First-principles data

Crystal	Space group	Case	Method	Remark	Result
monoclinic HfO2	P21/c	Cr on Hf's site, charge +2, spin 1, about C1 symmetry, nucleus: Hf with 7 O at 2.01 to 2.29 Å, 3.93 Å from the atom with the most spin	r2SCAN on HSE06 geometries	a lower, rearranged state exists	net spin on the atom (in its Voronoi cell) -0.011 electrons
4H-SiC	P63mc	Y on Si's site, 4H polytype, charge 0, spin 1/2, on the quasi-cubic site of Si, about Cs symmetry, nucleus: Si with 4 C at 1.87 to 1.89 Å, 4.46 Å from the atom with the most spin, mean of 2 alike	PBEsol on HSE06 geometries	-	net spin on the atom (in its Voronoi cell) 0.011 electrons
beta-trisilicon tetranitride	-	As_Si center, charge -2, spin 1/2, about C1 symmetry, nucleus: As with 2 N at 1.88 to 1.91 Å, part of the defect and with the most spin	r2SCAN on HSE06 geometries	this charge is never the stable one	net spin on the atom (in its Voronoi cell) 0.553 electrons
HfZrO4	Pc	La on Zr's site, polar orthorhombic phase, Hf and Zr in alternate (001) planes, charge 0, spin 1/2, about C1 symmetry, nucleus: Hf with 7 O at 2.01 to 2.34 Å, 2.08 Å from the atom with the most spin	HSE06 hybrid DFT	a lower, rearranged state exists	net spin on the atom (in its Voronoi cell) -0.012 electrons; net s spin on the atom (in its PAW sphere) -0.001 electrons; net p spin on the atom (in its PAW sphere) -0.001 electrons; net d spin on the atom (in its PAW sphere) -0.011 electrons
α-quartz SiO2	P3221	Cr on Si's site, charge -1, spin 3/2, about C2 symmetry, nucleus: Cr with 4 O at 1.83 to 1.85 Å, part of the defect and with the most spin	PBEsol on HSE06 geometries	-	net spin on the atom (in its Voronoi cell) 2.674 electrons
sinoite (disilicon dinitride oxide)	-	V_Si-V_O, charge -1, spin 1/2, about C1 symmetry, nucleus: Si with 3 N at 1.63 to 1.78 Å and 1 O at 1.67 Å, 4.45 Å from the atom with the most spin	PBEsol on HSE06 geometries	-	net spin on the atom (in its Voronoi cell) 0.009 electrons
diamond cubic elemental silicon	-	N_Si-Au_Si, charge +1, spin 1/2, about C1 symmetry, nucleus: Au with 3 Si at 2.42 to 2.44 Å, part of the defect, 2.42 Å from the atom with the most spin	r2SCAN on HSE06 geometries	-	net spin on the atom (in its Voronoi cell) 0.177 electrons
zinc-blende SiGe	F-43m	V_Si-B_Si, an ordered alloy, charge -1, spin 1, about Cs symmetry, nucleus: Si with 4 Ge at 2.40 to 2.41 Å, 9.67 Å from the atom with the most spin, mean of 2 alike	PBEsol on HSE06 geometries	-	net spin on the atom (in its Voronoi cell) 0.018 electrons